Simulation summary

Q: What does r²SCAN+D4 give for In6N3PAs2 (P31m)?
A: The formation energy per atom is 0.0 eV atom⁻¹.

Q: What does HSE12 give for Y3RhIn2Al3 (10-10) (P-62m) (film thickness 18.5 Å)?
A: The work function is 3.6 eV.